DFT results

r²SCAN+rVV10 predicts that a surface Ru atom (bonded to H and 9 Ru; level with the adsorbate-free surface's top heavy atom) beside reacted RuCpEt(CO)2 (split into C8H10ORu (on Ru) and CO (on Ru)) on clean Ru(0001) (adsorbed at a surface density of 0.99 × 10¹⁴ per cm²) (remark: other products may be lower) has an internuclear distance of the ruthenium-hydrogen bond of 1.91 angstrom, a shortest Ru–Ru bond of 2.57 angstrom and a maximum bond distance r_max(Ru–Ru) of 2.73 angstrom.
r²SCAN+rVV10 predicts that a surface Ru atom (bonded to H, 6 Al and 4 Ru; level with the adsorbate-free surface's top heavy atom; one of 2 alike) beside reacted PH3 (split into HP (on Ru) and 2 × H (on Ru)) on clean RuAl(110) (adsorbed at a surface density of 1.00 × 10¹⁴ per cm²) (remark: other products may be lower) has an internuclear distance of the ruthenium-hydrogen bond of 1.85 angstrom, a smallest bond length d(Ru–Al) of 2.56 angstrom, a largest bonded Ru–Al distance of 2.61 angstrom, a shortest Ru–Ru bond of 2.94 angstrom and a maximum bond distance r_max(Ru–Ru) of 3.01 angstrom.